Simulation summary

Bi2 Pd2 Sr1 in P4/nmm / r2SCAN+rVV10, from the Fermi surface / ⟨ħω_p⟩: 3.98 eV
Co2 Ta1 Te2 in Pnma / r2SCAN+rVV10, from the Fermi surface / ⟨ħω_p⟩: 3.23 eV
AlB2-type NbB2 in P6/mmm / r2SCAN+rVV10, from the Fermi surface / ⟨ħω_p⟩: 8.72 eV
LaPd2P2 in I4/mmm / r2SCAN, from the Fermi surface / ⟨ħω_p⟩: 4.30 eV
Ge3 La5 in P6_3/mcm / r2SCAN+rVV10, from the Fermi surface / ⟨ħω_p⟩: 1.76 eV
Ca1 Cu2 Ge2 in I4/mmm / r2SCAN, from the Fermi surface / ⟨ħω_p⟩: 6.01 eV
Pd4 Th3 in R-3 / r2SCAN, from the Fermi surface / ⟨ħω_p⟩: 2.57 eV
Ba1 Ga3 Mg1 in I-4m2 / r2SCAN, from the Fermi surface / ⟨ħω_p⟩: 4.05 eV
Ge1 Mn1 Ti1 in Pnma / r2SCAN, from the Fermi surface / ⟨ħω_p⟩: 1.03 eV
Cd4 La2 O2 Rh3 in I4/mmm / r2SCAN, from the Fermi surface / ⟨ħω_p⟩: 2.44 eV
YCuGe in P63/mmc / r2SCAN, from the Fermi surface / ⟨ħω_p⟩: 2.65 eV
Ni7 P4 in P-43m / PBEsol, from the Fermi surface / ⟨ħω_p⟩: 4.80 eV
B4 Ca1 Ir3 in P6_3/m / r2SCAN+rVV10, from the Fermi surface / ⟨ħω_p⟩: 2.61 eV
NaSr2Sn3 in Cmcm / r2SCAN+rVV10, from the Fermi surface / ⟨ħω_p⟩: 2.36 eV
NbW in Imma / r2SCAN, from the Fermi surface / ⟨ħω_p⟩: 7.02 eV
O3-NaTiO2 / r2SCAN, from the Fermi surface / ⟨ħω_p⟩: 2.34 eV
Ga1 Ir1 Li2 in F-43m / r2SCAN, from the Fermi surface / ⟨ħω_p⟩: 6.74 eV
Ge1 Nb1 Pt1 in Pnma / PBEsol, from the Fermi surface / ⟨ħω_p⟩: 2.52 eV
Ba1 Cu2 Sb2 in P4/nmm / r2SCAN, from the Fermi surface / ⟨ħω_p⟩: 4.51 eV
Nb2BAs in P63/mmc / r2SCAN, from the Fermi surface / ⟨ħω_p⟩: 3.13 eV
Be12 Ti1 in I4/mmm / r2SCAN, from the Fermi surface / ⟨ħω_p⟩: 5.16 eV
Ca1 P2 Pa1 Pt2 in P-3m1 / r2SCAN, from the Fermi surface / ⟨ħω_p⟩: 1.74 eV
HfH in R3m / r2SCAN, from the Fermi surface / ⟨ħω_p⟩: 3.11 eV
Ca1 Co2 Si2 in I4/mmm / r2SCAN, from the Fermi surface / ⟨ħω_p⟩: 4.15 eV
Ta1 Te4 Ti1 in P2/m / r2SCAN+rVV10, from the Fermi surface / ⟨ħω_p⟩: 3.47 eV
Ca3 Ge1 N1 in Pnma / r2SCAN+rVV10, from the Fermi surface / ⟨ħω_p⟩: 2.96 eV
Co4 Ge6 Mg1 in I-42m / r2SCAN, from the Fermi surface / ⟨ħω_p⟩: 2.84 eV
Ge2 Ni3 Sr1 in P6_3/mmc / a sum over the Fermi surface (r2SCAN on LDA's structure, without spin-orbit coupling) / ⟨ħω_p⟩: 4.98 eV / minimum plasma energy ħω_p over all directions: 1.28 eV / highest Drude plasma frequency along any direction: 6.04 eV / v_F (rms): 6.02 10⁵ m/s / ρλ product: 13.0 10⁻¹⁶ Ω m² / (ρλ)_min (best transport axis): 9.0 10⁻¹⁶ Ω m²
Sc1 Te1 Zr2 in I-4 / r2SCAN, from the Fermi surface / ⟨ħω_p⟩: 1.38 eV
Li1 Mn1 S2 in P4/mmm / r2SCAN, from the Fermi surface / ⟨ħω_p⟩: 4.06 eV
Fe3 N1 Ru1 in Pm-3m / r2SCAN, from the Fermi surface / ⟨ħω_p⟩: 3.41 eV
Ac3 Bi2 Sb3 Zr1 in P6_3/mcm / r2SCAN+rVV10, from the Fermi surface / ⟨ħω_p⟩: 3.05 eV